LDA run on YScIn2N4 in P1 finished: energy per atom referenced to the C2/m atomic arrangement = 15.41 meV per atom
r2SCAN run on ordered Mg0.5Zn0.5O in P4/mmm finished: energy per atom referenced to the C2/m atomic arrangement = -0.435 meV per atom
HSE06 run on Li2CoTiO4 in P1, Cm order (remark: doubtful: it includes the strain energy of another functional's geometry) finished: energy per atom referenced to the C2/m atomic arrangement = -88.62 meV per atom
HSE03 run on Y2Sc2InN5 in P1, P1 order with 63% unlike pairs (remark: doubtful: it includes the strain energy of another functional's geometry) finished: energy per atom referenced to the C2/m atomic arrangement = 5.516 meV per atom
HSE06 run on NaLiY2S4 in P-1, P-1 order (remark: doubtful: it includes the strain energy of another functional's geometry) finished: energy per atom referenced to the C2/m atomic arrangement = 21.84 meV per atom
SCAN run on Sr2HfZrO6 in Pmma (remark: doubtful: it includes the strain energy of another functional's geometry) finished: energy per atom referenced to the C2/m atomic arrangement = 0.622 meV per atom
PW91 run on Na2CaZrO4 in P1 (remark: doubtful: it includes the strain energy of another functional's geometry) finished: energy per atom referenced to the C2/m atomic arrangement = 7.676 meV per atom
WC run on ScGa2Al2N5 in P-1 (remark: doubtful: it includes the strain energy of another functional's geometry) finished: energy per atom referenced to the C2/m atomic arrangement = -1.385 meV per atom